First-principles data

ScHf3Ti2 (No. 189) was studied in r2SCAN, where its quadrupole coupling size (Hf) equals 974 MHz, its highest NQR line (Hf) equals 203 MHz, its field gradient Vzz (Ti) equals 0.29 ×10²¹ V/m², its field gradient's asymmetry (Ti) equals 0.00, its quadrupole coupling size (Ti) equals 1.73 MHz and its highest NQR line (Ti) equals 0.370 MHz.

Within r2SCAN+U+rVV10, RbSrMnBr5 (No. 15) is found to have a quadrupole coupling size (Sr) of 42.7 MHz, a highest NQR line (Sr) of 7.11 MHz, a field gradient Vzz (Mn) of -1.43 ×10²¹ V/m², a field gradient's asymmetry (Mn) of 0.98, a quadrupole coupling size (Mn) of 11.4 MHz and a highest NQR line (Mn) of 3.03 MHz.

Within r2SCAN+rVV10, C5H5NS (No. 14) is found to have a quadrupole coupling size (S) of 31.3 MHz and a highest NQR line (S) of 17.0 MHz.

Ni9Cu2Zn (No. 123) was studied in r2SCAN, where its quadrupole coupling size (Zn) equals 0.343 MHz and its highest NQR line (Zn) equals 0.103 MHz.

Cs2LaCeS4 (No. 164) was studied in r2SCAN+rVV10, where its quadrupole coupling size (La) equals 29.4 MHz and its highest NQR line (La) equals 6.31 MHz.

Within r2SCAN+U, NaUI4Cl2 (No. 5) is found to have a quadrupole coupling size (Cl) of 12.4 MHz and a highest NQR line (Cl) of 6.21 MHz.

BaAu2BiAs (No. 11) was studied in r2SCAN+rVV10, where its quadrupole coupling size (Bi) equals 504 MHz, its highest NQR line (Bi) equals 83.5 MHz, its field gradient Vzz (As) equals -5.29 ×10²¹ V/m², its field gradient's asymmetry (As) equals 0.53, its quadrupole coupling size (As) equals 39.7 MHz and its highest NQR line (As) equals 20.8 MHz.

MgNi2As (No. 63) was studied in r2SCAN, where its quadrupole coupling size (Ni) equals 7.46 MHz, its highest NQR line (Ni) equals 3.98 MHz, its field gradient Vzz (As) equals -6.24 ×10²¹ V/m², its field gradient's asymmetry (As) equals 0.56, its quadrupole coupling size (As) equals 47.0 MHz and its highest NQR line (As) equals 24.7 MHz.

Within r2SCAN, La2MnZnN (No. 123) is found to have a quadrupole coupling size (Mn) of 124 MHz, a highest NQR line (Mn) of 37.3 MHz and a field gradient Vzz (N) of 0.03 ×10²¹ V/m².

Within r2SCAN+U, BaSrCoF6 (P-31c) is found to have a quadrupole coupling size (Sr) of 56.1 MHz, a highest NQR line (Sr) of 9.35 MHz, a field gradient Vzz (Co) of 9.56 ×10²¹ V/m², a field gradient's asymmetry (Co) of 0.00, a quadrupole coupling size (Co) of 97.1 MHz and a highest NQR line (Co) of 20.8 MHz.

Sr2ZnRhO6 (Fm-3m) was studied in r2SCAN, where its quadrupole coupling size (O) equals 5.87 MHz and its highest NQR line (O) equals 1.76 MHz.

Within r2SCAN, CsPt(HF2)F4 (No. 5) is found to have a quadrupole coupling size (H) of 0.055 MHz and a highest NQR line (H) of 0.043 MHz.